We ran r2SCAN on P incorporated on the Si sublattice next to Cl incorporated on the C sublattice in 4H-SiC (4H phase, charge state +2, on the C site coordinated by 4 Si at 1.89 Å and the Si site coordinated by 4 C at 1.89 to 1.90 Å) (remark: such values missed their lab check) and found that its mean Si 2p BE shift vs. defect-free bulk in the initial-state approximation (2 atoms 3.5 Å from the defect centre, lower-valued of 2 groups at this distance) is 0.54 eV, its silicon 2p initial-state chemical shift in binding energy, referenced to the perfect lattice and averaged over the 2 atoms in the higher-valued of 2 distinct sets lying 3.5 Å from the centre of the defect is 0.67 eV, its C 1s binding energy shift from the defect-free crystal in the initial-state approximation, for one atom 4.1 Å from the defect centre (lower value of 2 site types at this distance) is 0.35 eV and its carbon 1s initial-state chemical shift in binding energy, referenced to the perfect lattice and averaged over the 2 atoms in the higher-valued of 2 distinct sets lying 4.1 Å from the centre of the defect is 0.51 eV.
We ran r²SCAN ΔSCF on r²SCAN+rVV10 geometries on an F atom (bonded to C; F-C 1.35 Å; one of 4 alike) of intact adsorbed hexafluorobutadiene on pristine rhodium (111) substrate (at a coverage of 1.01/nm²) (remark: not checked against measurements) and found that its ΔEB(F 1s) + Φ(adsorbate-free surface), relative to gaseous C4F6 F bonded to C at 1.31 Å is -4.27 eV, its initial-state part of the F 1s shift (relative to F bonded to C in gaseous C4F6, F-C 1.31 Å, after adding the adsorbate-free surface's work function) is -1.49 eV and its final-state (screening) part of the F 1s shift (relative to F bonded to C in gaseous C4F6, F-C 1.31 Å, after adding the adsorbate-free surface's work function) is -2.78 eV.
We ran r²SCAN+rVV10 on the reaction O-H* + O-Ti(OMe)3* → (O)2Ti(OMe)2* + MeOH (later ligand exchange; following O-H* + Ti(OMe)4 → O-Ti(OMe)3* + MeOH; the grafted Ti is bonded to one O and one OH of the surface) on hydroxylated anatase TiO2(001), with 4.7 terminal OH per nm² (1.28 nm² cell) (remark: not checked against measurements; may be largely strain) and found that its energy of reaction to the adsorbed products (desorption not included) is 0.63 eV.
When an O interstitial next to Zr incorporated on the Hf sublattice in monoclinic HfO2 (spin-1/2 center with charge +1 and roughly C1 symmetry) is calculated with r²SCAN on HSE06 geometries (remark: this charge is never the stable one), the total hafnium spin population is -0.01 electrons, the total oxygen spin population is 1.02 electrons and the total zirconium spin population is -0.01 electrons.
When loss of one H atom from adsorbed CH2CHCC to the surface, forming CHCHCC* and H*, on Al-terminated Ni2Al3(10-11) is calculated with RPBE//rev-vdW-DF2, the forward activation barrier from the adsorbed reactant is 1.43 eV.
We ran r²SCAN+rVV10 on a single Pd adatom on W(110)-(2×1)-O with 0.5 ML of O in threefold hollow sites (no reaction with the surface) (remark: this method missed its lab check) and found that its atomic binding energy to the surface, referenced to the atom in vacuum (positive if bound) is 4.22 eV.
When a single F-for-O substitution in an amorphous oxide with cation composition In:Ga:Zn = 2:1:2 (EF at CBM, vs. ½F2 and ½O2, original O-site coordination: 1 Ga (1.90 Å) + 2 In (2.04, 2.11 Å)) is calculated with HSE06 (remark: a learned potential made the glass; not checked against measurements; one site in one model), the energy of formation for charge state +1 is -1.52 eV.
We ran r²SCAN on HSE06 geometries on Zn incorporated on the Ga sublattice next to Al incorporated on the Ga sublattice in monoclinic Ga2O3 (charge 0, spin 1/2, on the Ga site with 4 O at a mean 1.84 Å and the Ga site with 6 O at a mean 2.00 Å, about C1 symmetry, nucleus: Ga with 4 O at 1.83 to 1.86 Å, 3.22 Å from the atom with the most spin) and found that its ⁶⁹Ga quadrupole coupling constant is 18.1 MHz and its local spin population from Voronoi analysis is -0.003 electrons.
When a vacuum-separated ZrO2 (001) slab containing 6 cation planes and constructed from the non-centrosymmetric orthorhombic structure (space group Pca2_1) (polar axis along c, 1×2 supercell (53 Å²) with 2 OH⁻ adsorbed on the positive surface and 2 H⁺ on the negative surface, 2 Nd substituting for Zr and 1 oxygen vacancy, dopants in the outermost cation layer of the positive polar surface) is calculated with PBEsol on r²SCAN+rVV10 geometries (remark: not checked against measurements; includes a lasting rearrangement of the host; sensitive to the arrangement of H), the doping-induced change in the vacuum level difference (positive polar surface minus negative polar surface) is -0.29 eV.
We ran r²SCAN+rVV10 on the 6-cation-layer free-standing (0001) slab of hexagonal wurtzite GaN (P63mc) (4 each of Cl⁻ and H⁺ adsorbed on the positive and negative surfaces, respectively, per 2×2 cell of 35 Å²) (remark: not checked against measurements; the relaxation didn't fully converge; unsure, as the film's gap is nearly or fully closed in r2SCAN+rVV10; sensitive to the arrangement of H) and found that its vacuum level offset ΔE_vac (positive polar face minus negative polar face) is 4.83 eV.
We ran r²SCAN with a full core hole on an O atom (of a hydroxyl; neighbours Zn at 2.04 Å (which has 4 O), Zn at 2.05 Å (4 O), In at 2.14 Å (5 O); H at 0.979 Å; 0.98 Å from the defect) at interstitial H (charge +1; as a hydroxyl; nearest metals In at 2.5 Å, Zn at 2.5 Å, Zn at 2.6 Å, Zn at 2.8 Å and Zn at 2.8 Å) in a-InZnO (In:Zn = 1:5) (1 eV broadening applied, energy calibrant: measured ZnO peak) (remark: not checked against measurements; a learned potential made the glass; includes a lasting rearrangement of the glass) and found that its peak absorption cross section at the oxygen K edge (1st peak out of 2) is 0.96 Mb and its O K-edge XAS intensity at the top of peak 2 of 2 (as a cross section) is 1.68 Mb.
When Tc incorporated on the Al sublattice in wurtzite AlN in P6_3mc (charge -1, spin 5/2, about C3v symmetry, nucleus: Tc with 4 N at 2.14 to 2.15 Å, part of the defect and with the most spin) is calculated with DD-PBE0 on HSE06 geometries (remark: not checked against measurements), the quadrupole coupling constant CQ of ⁹⁹Tc is 1.95 MHz.
When the short-circuited Pt/o-Hf0.5Zr0.5O2/Pt heterostructure (polar Pca2_1 phase, all layers (111)-oriented) (6 cation planes thick, ordered alloy, fcc Pt strained to fit the film, abrupt single-domain model, polarization counted from cubic fluorite, with 1/2 H added for each outermost cation at its top interface, polarized away from the top interface) is calculated with r²SCAN+rVV10 (remark: not checked against measurements), the internal electric field along the film normal (positive along the polarization) is 1.7 MV/cm.
We ran rev-vdW-DF2//r²SCAN+rVV10 on the ligand transfer F* + BBr3 → Br* + BFBr2, which hands Br to a top Zr atom (originally bonded to 6 F) on β-ZrF4(-111) surface (1.80 nm² supercell) (remark: r2SCAN+rVV10 missed its lab check on barriers) and found that its barrier height measured from the adsorbed state is 0.47 eV, its transition-state energy vs. reactants at infinite separation is 0.07 eV, its Ea,rev (from the adsorbed products) is 0.78 eV and its Ea,overall (largest rise from any state to a later one, incl. desorption) is 0.47 eV.
We ran ωB97M-V//ωB97X-D3(BJ) on gaseous PCl2(NiPr2) (name: dichloro(diisopropylamino)phosphine) and found that its N 2p weight in the hole orbital created by vertical ionization is 63 %, its C 2p weight in the hole orbital created by vertical ionization is 16 %, its Cl 3p weight in the hole orbital created by vertical ionization is 12 % and its RMS radius of the vertically ionized orbital is 1.8 Å.
We ran HSE06 on Sr incorporated on the Hf sublattice next to F incorporated on the O sublattice in ordered Hf0.5Zr0.5O2 in Pc (polar orthorhombic phase, Hf and Zr in alternate (001) planes, charge 0, spin 1/2, on the O site with 2 Hf and 1 Zr at a mean 2.11 Å, about C1 symmetry, nucleus: Sr with 1 F at 2.25 Å and 7 O at 2.31 to 3.13 Å, part of the defect, 4.67 Å from the atom with the most spin) (remark: this charge is never the stable one; the defect's images may have set the spin's place; the isotropic part lacks core polarization) and found that its ⁸⁷Sr A-tensor principal component with the smallest absolute value is -1.65 MHz, its strontium-87 hyperfine tensor eigenvalue with the middle absolute value is -1.66 MHz and its largest-magnitude principal value of the ⁸⁷Sr hyperfine tensor is -9.26 MHz.
When gaseous RuMeF2 (name: difluoro(methyl)ruthenium) is calculated with binary-encounter-Bethe (BEB) theory on G0W0 levels//ωB97X-D3(BJ) (remark: not checked against measurements), the total ionization cross section at an incident electron energy of 10 eV is 0.0100 Å², the total ionization cross section at an incident electron energy of 12 eV is 0.262 Å², the total ionization cross section at an incident electron energy of 15 eV is 1.09 Å², the total ionization cross section at an incident electron energy of 20 eV is 3.40 Å², the total ionization cross section at an incident electron energy of 30 eV is 6.78 Å² and the total ionization cross section at an incident electron energy of 50 eV is 9.83 Å².
When Pt at an interstitial site in α-Al2O3 (total spin moment of 0 μB in the +2 charge state and 1 μB in the +1 charge state) is calculated with r2SCAN, the configuration-coordinate difference ΔQ between the q = +2 and q = +1 equilibrium geometries is 5.53 amu^½ Å and the maximum atomic displacement between charge states +2 and +1 is 0.34 Å.
When the reaction SiH4* + F* → SiH3* + HF* on Si-terminated PtSi(011) (axes b < a < c) precovered with 5.1 F per nm² (supercell area of 1.58 nm²) is calculated with r²SCAN+rVV10//rev-vdW-DF2 (remark: not checked against measurements; it may split as it lands; the surface itself rearranges), the ΔE_rxn (species adsorbed separately) is 0.48 eV.
We ran PBE0-D3(BJ)/SMD//B3LYP-D4 on the aqueous cleavage of the Si-N bond of Si(CH3)(NH2)2-NHSiH3 (a cluster model of SiCN) by F⁻ with NH4⁺ (3 further explicit waters, etchant at 1 mol/L, its parts already together, associative path) (remark: this method missed its lab check; probably overstates the barrier, as another protonated group would leave first; ωB97M-V's Si-N barriers are far below those from measured etch rates) and found that its Gibbs free energy barrier at 25 °C (largest rise from the reactants or any preceding minimum) is 58.6 kJ/mol and its per-bond log10 TST rate (rate in s⁻¹) for 1 M preassociated etchant at T = 25 °C is 2.5.
When a struck Si lattice atom in SiO2 (α-quartz phase, one run, 35.7 eV primary knock-on atom with 4 bonds to O, 180 atoms, T = 0 K, initial velocity along [-0.06 -0.94 1 0.29] at 48° to one of its bond vectors, aimed 1.2 Å off the O atom 1.1 Å ahead) is calculated with r²SCAN molecular dynamics, the instantaneous KE of the primary recoil (t = 3.59 fs) is 29.18 eV, the instantaneous KE of the primary recoil (t = 5.07 fs) is 25.22 eV, the instantaneous KE of the primary recoil (t = 7.46 fs) is 20.97 eV, the instantaneous KE of the primary recoil (t = 11.05 fs) is 17.88 eV, the instantaneous KE of the primary recoil (t = 17.09 fs) is 13.79 eV and the instantaneous KE of the primary recoil (t = 25.19 fs) is 10.09 eV.
We ran transition-state theory on rev-vdW-DF2 on r²SCAN+rVV10 geometries on one Ar atom in amorphous phase of ZrSiO4 (remark: not checked against measurements; a learned potential made the glass; uncertain by an order of magnitude or more; a real film may be far more permeable) and found that its log10 of the permeation coefficient in mol/(m·s·Pa) (low-pressure limit, 25 °C, median of 5 cells) is -60.4, its log10 of the permeation coefficient in mol/(m·s·Pa) (low-pressure limit, 200 °C, median of 5 cells) is -43.4, its log10 of the permeation coefficient in mol/(m·s·Pa) (low-pressure limit, 400 °C, median of 5 cells) is -34.7 and its log10 of the permeation coefficient in mol/(m·s·Pa) (low-pressure limit, 900 °C, median of 5 cells) is -26.0.
When C on N's site next to N on O's site in Si2N2O in Cmc21 (charge -1, spin 1/2, about C1 symmetry, nucleus: N with 2 Si at 1.62 Å, part of the defect, 2.76 Å from the atom with the most spin) is calculated with r²SCAN on HSE06 geometries (remark: in a test radical the isotropic part was over 25% off the all-electron value), the isotropic hyperfine parameter A_iso of ¹⁴N is 32.5 MHz and the ¹⁴N anisotropic hyperfine constant b (A∥ = a + 2b) is 5.09 MHz.
When the gas-phase protolysis Co(tmeda)Cl2 + H2O2 → Co(tmeda)(OOH)Cl + HCl (tmeda: tetramethylethylenediamine) is calculated with ωB97X-D3(BJ), the r(Co–Cl) of the reacting bond in the first reactant is 2.21 Å, the Mayer bond index for the Co-Cl bond that reacts in the first reactant is 0.85, the Hirshfeld atomic charge on cobalt in reactant 1 is 0.26 e, the reacting H-O bond distance in reactant 2 is 0.97 Å and the BO_Mayer(H–O) of the reacting bond in reactant 2 is 0.98.
We ran r2SCAN on the Mo–vacancy pair in fcc Ag (at the global minimum of its migration energy profile) (remark: a rival form or path lies close; the same calculation in PBEsol missed its lab check) and found that its V_rel is -3.5 Å3.
When gaseous Zr(NEtMe)3 (name: tris(ethylmethylamido)zirconium) is calculated with binary-encounter-Bethe (BEB) theory on G0W0 levels//ωB97X-D3(BJ) (remark: not checked against measurements), the maximum total ionisation cross section by electron impact is 41.8 Å² and the electron energy at the ionization cross section maximum is 70 eV.
We ran harmonic transition-state theory on optB88-vdW//rev-vdW-DF2 on the reaction Ta(NH3)Cp(CO)4* → TaCp(CO)4* + NH3* on N-terminated ε-TaN(10-11) (remark: the same calculation in rev-vdW-DF2 missed its lab check on barriers) and found that its log10 kf(200 °C) in s⁻¹ is 6.0, its log10 kf(300 °C) in s⁻¹ is 7.4, its log10 kf(400 °C) in s⁻¹ is 8.3 and its log10(k_rev/s⁻¹) at 300 °C, per site at unit coverages is -3.5.
We ran LAK on r²SCAN geometries on an O atom (bonded to 2 In and 1 Ga; to 2 In, 1 Ga and 1 Zn without the defect; 2.71 Å from the defect) at interstitial H (charge -1; as H on metal; nearest metals Zn at 1.6 Å, In at 2.0 Å, Zn at 2.7 Å, Zn at 2.8 Å and Zn at 3.1 Å) in amorphous mixed oxide of indium, gallium and zinc in the atomic proportions 4:2:3 (remark: such values missed their lab check; a learned potential made the glass; usually not the lowest form at this charge; includes a lasting rearrangement of the glass; the sign means little, as η is near 1) and found that its ¹⁷O quadrupolar coupling constant C_Q is -3.63 MHz.
When Ag diffusion along the Σ5 (001) twist GB in fcc Cu is calculated with RPBE (remark: the same calculation in r2SCAN missed its lab check), the Ag_Cu–V_Cu pair migration barrier along [310] is 0.40 eV, the Ag_Cu–V_Cu pair migration barrier along [-130] is 0.50 eV, the migration energy of the Ag interstitial or interstitialcy along [310] is 0.72 eV and the migration energy of the Ag interstitial or interstitialcy along [-130] is 0.70 eV.
When B1-phase GaN with Mg occupying 16.7% and Sn occupying 16.7% of cation sites (zero external stress, random alloy modelled by one Ga32Mg8Sn8N48 SQS) is calculated with r²SCAN+rVV10 (remark: not checked against measurements), the lattice parameter a is 4.300 Å.
We ran LAK on r²SCAN geometries on an O atom (bonded to 2 In and 1 Zn at 1.90 to 2.12 Å) in a-InZnO (In:Zn = 1:3) (undefected host, quenched structure no. 5) (remark: such values missed their lab check; a learned potential made the glass) and found that its ¹⁷O quadrupolar coupling constant C_Q is -2.93 MHz.
When a free-standing [001] nanowire (d = 1.06 nm) of TiSi in Pnma (longitudinal transport at 300 K, one 30-atom Ti15Si15 unit per period) is calculated with RPBE on rescaled r²SCAN geometries (remark: not checked against measurements), the ballistic conductance for a Fermi level shift of -0.2 eV is 2.88 G₀, the ballistic conductance for a Fermi level shift of -0.1 eV is 3.94 G₀, the ballistic conductance for a Fermi level shift of +0.1 eV is 2.75 G₀ and the ballistic conductance for a Fermi level shift of +0.2 eV is 2.76 G₀.